cubic lead bismuth selenide Pb15BiSe16 (space group Im-3m) by r2SCAN+rVV10 => magnetic moment 0.00 μB/atom
BiGeSe3 (space group P-31m) by HSE06+D3 => calculated least direct gap 0.71 eV, calculated band gap with spin-orbit coupling 0.22 eV, density 6.54 g/cm³, energy above competing phases -6 meV/atom